Formula & Space group & System & Theory & Remark & Result \\
\hline
ordered In$_{0.5}$Al$_{0.5}$N & P3m1, trigonal & (11$\bar{2}$0) slab, slab thickness = 10.0 Å & GGA-PBEsol & - & ionization potential 5.33 eV \\
As1 In1 Mg10 & Amm2, orthorhombic & $\mathrm{As_{Mg}}^{0}$ (site 3 of 7), 36-atom cell, chemical potentials of the pure elements & GGA-PBE & doubtful: it includes the strain energy of another functional's geometry & formation energy -0.53 eV \\